We ran vdW-DF-C09 on monoclinic InPS2Se2 (C2) (remark: doubtful: it includes the strain energy of another functional's geometry) and found that its formation energy per atom is -0.38 eV atom⁻¹.